Calculated properties

NNb<sub>2</sub>Zr [P4/nmm], neutral N monovacancy, N-rich by DFT-r2SCAN => ΔE<sub>f</sub> 3.6 eV